DFT results

bare (-111) surface of monoclinic HfO2, surface Hf atom (bonded to 6 O, and to N of the adsorbate; 0.8 Å below the adsorbate-free surface's top heavy atom; one of 2 alike) beside intact adsorbed Zr(NMe2)4, 0.76 nm⁻² coverage | r²SCAN ΔSCF on r²SCAN+rVV10 geometries (remark: its lab check passed, but had no case like this; less sure for a transition metal in a compound) | ΔE_B(Hf 4f7/2) relative to the substrate line -0.22 eV | initial-state component of the Hf 4f7/2 binding energy shift with respect to the substrate line -0.21 eV | final-state contribution to the Hf 4f7/2 core-level shift relative to the substrate peak -0.01 eV